Computed values

- SiSSe [P2_1/c], atomically thin sheet, number of layers: 2: HISS electron affinity 2.89 eV
- SrBiO3, slab cut parallel to the (11-20) plane, with a thickness of about 12 Å, orientation given in the ordered crystal's own axes: HISS electron affinity 3.72 eV
- (110)-oriented xenotime holmium phosphate surface, 7.3 Å thick film: DFT (PBEsol) electron affinity 6.01 eV
- SrSeO3 (strontium selenite) [P2_1/m], (100) facet, 4.2 Å thick film: DFT (PBEsol) electron affinity 1.71 eV
- (10-10)-oriented Ga6P5As surface [P31m], 17.4 Å thick film: HSE06 hybrid DFT electron affinity 3.62 eV
- (010)-oriented InSbTe4 surface [C2/m], 4.3 Å thick film: mBEEF electron affinity 4.23 eV
- NbGaF6, (001) film, about 13 Å thick (on the ordered crystal's own axes), with Br for the outermost F: r2SCAN meta-GGA electron affinity 4.41 eV
- (11-20)-oriented SrCoO6At surface [P312], 5.2 Å thick film: HSE06 hybrid DFT electron affinity 4.68 eV
- Ni2PtF8, (001) film, about 8 Å thick (on the ordered crystal's own axes): DFT (PBEsol) (remark: not the ground state) electron affinity 6.18 eV
- (001)-oriented CaSnF6 surface [Fm-3m], 4.2 Å thick film: DFT-LDA electron affinity 3.83 eV
- InAl2P3 [Cc], (010) surface, 5.9 Å film: WC electron affinity 4.70 eV
- (010)-oriented Sn2Te5 surface [C2/m], 8.6 Å thick film: DFT (PBEsol) electron affinity 4.10 eV